- Tl2CdGeS4 (space group I-42m, #121): r²SCAN softest optical mode frequency at q = 0 (negative if unstable) 15.78 cm-1
- K2RbIrH6 (space group Fm-3m, #225): PBEsol average high-frequency dielectric constant 3.470, static refractive index n(0) averaged over directions 1.863, optical birefringence (extraordinary minus ordinary) 0.000
- TiSn3Se8 (space group P2/m, #10): r2SCAN+D3(BJ) computed band gap 0.0 eV
- HfSeH2 (space group R3m, #160): r²SCAN volume 12 Å³/atom